Formula  Space group  Functional  Calculated band gap [eV]
kieserite-type MgSeO$_4$·H$_2$O  -  DD-r2SCANH with spin-orbit coupling  8.44
RbI$_7$  Pc, #7  HSE06  2.08